First-principles data

AlIn<sub>3</sub>As<sub>4</sub> (aluminum indium arsenide) (space group Cm, no. 8)
functional: PET-OMat-S (machine-learned potential)
atomic volume: 28.0 Å³/atom

thortveitite-type indium disilicate, -3% equibiaxial strain in (100)
functional: LDA
theoretical VBM–CBM gap: 3.10 eV